r2SCAN+rVV10 predicts that the etch step (*Ge)2GeF2 + H(g) → (*Ge)GeHF2 + *Ge• (H• breaking the Ge-Ge back bond; once the site has reacted with 1 F2) on Ge(100)-(2×1):F with one F per dimer atom (1.28 nm² slab model) has a Ge–H distance of the newly created bond at the product geometry of 1.52 Å.